Computed values

r2SCAN+D3(BJ) predicts that the (100) surface of Ga3AlBAs5 (Imm2) (5.8 Å film) has a work function of 5.1 eV.

LDA gives the (100) surface of RhPd2Cu5 (I4/mmm) (9.5 Å film) a work function of 5.2 eV.